crystal	functional	result
InP with 2×10¹⁶ cm⁻³ Zn at +0.2% strain	VASP (PBEsol)	binding energy 38.3 meV; rms radius 2.85 nm; freeze-out temperature 106 K
+0.6%-strained GaP with Mg impurities at a density of 1×10¹⁴ cm⁻³	VASP (r2SCAN)	binding energy 44.4 meV; rms radius 2.50 nm